Fe₁₁Ti₅O₂₄ in P1 / r²SCAN+U / largest atomic moment: 3.92 μB / magnetisation: 0.56 T / lead of parallel spins over the best other order: -91 meV per magnetic atom
Zr₂Fe₃Ir in P6₃/mmc / DFT-r2SCAN / largest atomic moment: 2.54 μB / magnetisation: 0.00 T / size of the spin polarisation at Fermi level: 0.00 % / lead of parallel spins over the best other order: -13 meV per magnetic atom